Simulation summary

When Y3Pd2Al7 [R-3m, No. 166] is calculated with r2SCAN meta-GGA, the volume per atom is 18.8 Å3/atom.
When Sb4Se3 [R-3m, No. 166] ((0001)-plane biaxial strain: -1.5%) is calculated with PET-OMAD-S+D3(BJ) (machine-learned potential), the volume per atom is 25.6 Å3/atom.
We ran r2SCAN meta-GGA on C4H7I2NTe2 [Cc, No. 9] and found that its volume per atom is 17.6 Å3/atom.
When LaYO3 [Imma, No. 74] is calculated with HSE06 hybrid DFT, the volume per atom is 15.4 Å3/atom.
We ran HSE06 hybrid DFT on WTa5Ag2 [P-4m2, No. 115] and found that its volume per atom is 17.4 Å3/atom.
When MgGa2SnO6 [R3, No. 146] is calculated with DFT (PBEsol), the volume per atom is 10.5 Å3/atom.
When TiSeS4 [P2/m, No. 10] ((100)-plane biaxial strain: -2.4%) is calculated with HSE06+D3, the volume per atom is 19.6 Å3/atom.
When As4Te3 [R-3m, No. 166] is calculated with MACE-MPA-0 (machine-learned potential), the volume per atom is 26.4 Å3/atom.
We ran PET-OMat-S (machine-learned potential) on FeNiSn [F-43m, No. 216] and found that its volume per atom is 16.7 Å3/atom.
When Rh4Sb4SeS3 [R3, No. 146] ((0001)-plane biaxial strain: -1.5%) is calculated with r2SCAN meta-GGA, the volume per atom is 18.6 Å3/atom.
When MnAg5 [Cmmm, No. 65] is calculated with r2SCAN meta-GGA, the volume per atom is 17.1 Å3/atom.
When Co2Ag [I4/mcm] is calculated with DFT (PBEsol), the volume per atom is 13.8 Å3/atom.